Simulation summary

Formula, Space group, System, Theory, Remark, Result
PbCd4Se5, I-4, -, PET-OMAD-S (machine-learned potential), -, cell volume per atom 30.0 Å³/atom
hexagonal Fe6CGe2, P-62m, -, r²SCAN, -, cell volume per atom 11.1 Å³/atom
Pb4Zn2Se3Te3, C2/m, -, r²SCAN, doubtful, hole effective mass m_h* harmonically averaged over directions 0.228 m_e
BaCaMn4As4, Pm, +2% biaxial strain in the (001) plane, GGA-PBEsol, -, "mean density of states in a window of roughly ±0.2 eV centred on E_F 0.731 states/eV per atom; spin polarization around the Fermi energy 4.08 %; largest on-site spin moment 3.104 μ_B; energy difference ΔE with respect to the unstrained lattice 4.144 meV/atom; average in-plane normal stress (+ tensile, − compressive) 1.607 GPa"